Calculated properties

A Zn atom (bonded to 4 O; 3.10 Å from the defect) at interstitial H (charge -1; as H on metal; nearest metals Zn at 1.6 Å, Ga at 2.1 Å, Ga at 2.4 Å, Zn at 3.0 Å and Zn at 3.1 Å) in amorphous GaZnO_x (Ga/Zn = 1/1) was studied in LAK on r²SCAN geometries (remark: such values missed their lab check; a learned potential made the glass; usually not the lowest form at this charge), where its ⁶⁷Zn quadrupolar coupling constant C_Q equals 32.9 MHz. Within optB86b-vdW on r²SCAN geometries, dissolved Ta in IrSi [Pnma] (rich limits set by the pure elements or spontaneous vacancies, ignoring other compounds) (remark: the same calculation in r2SCAN missed its lab check; this route is in doubt) is found to have an equilibrium activation energy for diffusion by the Ir vacancy mechanism, relative to its most stable site (Ir-rich limit) of 5.45 eV and an equilibrium activation energy for diffusion by the Ir vacancy mechanism, relative to its most stable site (Si-rich limit) of 3.28 eV. *CHCHC(CC)CC → *CCHC(CC)CC + *H on the Al/Ru-terminated RuAl(110) facet was studied in rev-vdW-DF2 (remark: not checked against measurements), where its reaction energy with each species adsorbed separately equals -0.23 eV. Within r²SCAN, Na on Ge's site in zinc-blende GeSi [F-43m] (remark: this charge state isn't settled) is found to have a Bader charge of the Na atom in charge state +1 of 0.80 e. Within HSE06, V_Si near the nitrided SiO2/4H-SiC interface on the polar faces (3.2 Å into the 4H-SiC from interface 1, the Si face, (0001), of 4H-SiC against nitrided SiO2, at a site bonded to 4 C) (remark: one site in one model; a metastable level; the defect moves or rebonds away from this site; a broken-symmetry spin state; this method missed its lab check) is found to have an E_t − E_v (0/-1), 4H-SiC of 2.21 eV, a 0/-1 defect level measured down from the conduction-band bottom of 4H-SiC of 0.93 eV, a (0/-1) charge transition level above the a-SiO2 VBM of 4.73 eV and an E_c − E(0/-1), amorphous SiO2 of 2.74 eV. Within r²SCAN+rVV10//rev-vdW-DF2, the reaction Al(CH3CH(CH2)CH3)2(acac)* → Al(CH3CH(CH2)CH3)2* + acac* on Al/Cu-terminated θ-CuAl2(101) (acac: acetylacetonate) (remark: the same calculation in rev-vdW-DF2 missed its lab check) is found to have an activation barrier relative to the adsorbed reactant of 0.08 eV and an E_TS − E(gas-phase reactant) of -1.24 eV. Within DD-r²SCAN, Sn on Ga's site next to a vacancy of Ga in InGaZnO4 [P2/m] (with its cations ordered, net spin 1 μB at charge -1 and 0 μB at charge -2) (remark: one charge is never the lowest (negative U); such values missed their lab check) is found to have a full width at half maximum of the emission band at 0 K for electron capture at charge -1 of 0.51 eV and a 0 K emission peak width (FWHM) for capture of a VBM hole by the -2 charge state of 0.39 eV. Within HSE06, Zn_Hf near the a-HfO2/a-InGa3Zn2O8 interface (1.0 Å into the amorphous HfO2 from interface 1, at a site bonded to 5 O) (remark: one site in one model; a metastable level; not converged with the cell's size; this method missed its lab check) is found to have a (-1/-2) charge transition level above the a-InGa3Zn2O8 VBM of 1.45 eV, an E_c − E(-1/-2), amorphous InGa3Zn2O8 of 1.41 eV, a (-1/-2) charge transition level above the a-HfO2 VBM of 0.89 eV and an E_c − E(-1/-2), amorphous HfO2 of 4.66 eV. Within PBEsol ΔSCF on HSE06 geometries, a Ga atom (bonded to 4 N at 1.87 to 1.99 Å; 3.0 Å from the defect's centre; 1.4 Å into the GaN from the interface at the N face (000-1) of GaN) at a Si dangling bond (backed by three N) (charge 0; spin moment 1 μB; 1.0 Å into the amorphous Si3N4 from the interface at the N face (000-1) of GaN) in a stack of Si3N4/GaN system (polar GaN orientations) (remark: atoms' shifts narrowly missed their lab check; one small model of the interface) is found to have an initial-state Ga 2p CLS vs. the mean line of the defect-free GaN interior of 0.01 eV and a Ga 2p core-level shift due to final-state screening, measured from the interior average of the GaN with the defect absent of -0.01 eV. the surface reaction SiH3Cl* → SiH2Cl* + H* over CoSi(100) (Co/Si termination) at an iPr-dad coverage of 0.6 per nm² (1.56 nm² cell, iPr-dad: 1,4-diisopropyl-1,4-diazabutadiene) was studied in harmonic transition-state theory on r²SCAN+rVV10//rev-vdW-DF2 (remark: the same calculation in rev-vdW-DF2 missed its lab check on clean surfaces' barriers; the slab's lower magnetic state isn't used), where its log10 of the reverse rate coefficient in s⁻¹ per surface site at 300 °C, for unit coverages of the reacting species equals 6.0 and its log10(reaction probability per collision from the gas) at 300 °C, site blocking by the layer ignored equals 0.0. thermal ALD of Ru on Ru(10-15) using (ethylbenzene)(1,3-cyclohexadiene)Ru(0) followed by H2O (doses: 10 Pa for 2 s then 100 Pa for 10 s, with 5 s purges, PhEt: ethylbenzene, chd: 1,3-cyclohexadiene) was studied in a mean-field microkinetic model on rev-vdW-DF2 (worse than guessing on published processes) (remark: this model missed its lab check; every site acts as a step edge in the model; the precursor already loosens a ligand as it lands; the model has no sink for the precursor's carbon, so any that stays limits growth; no growth of Ru; that may be false, as this functional puts deposition too far uphill; not yet steady), where its net growth per cycle of ruthenium at a deposition temperature of 100 °C equals 0.059 atoms/nm². Within optB88-vdW//rev-vdW-DF2, Ni(CH2CHCH2)2* → Ni(CH2CHCH2)(CH2CHCH)* + H* on the Al-terminated Ni2Al3(10-11) surface (remark: the same calculation in rev-vdW-DF2 missed its lab check) is found to have an activation barrier relative to the adsorbed reactant of 0.82 eV and an E_TS − E(gas-phase reactant) of -2.66 eV.